First-principles data

According to rev-vdW-DF2, Al(CH3)3 on Al/Ir-terminated IrAl(110) with 7.8 preadsorbed CH3 per nm² (supercell area of 1.02 nm²) (remark: an adsorbed state may be short-lived) has a d_Al–C of the adsorbed species of 1.97 Å.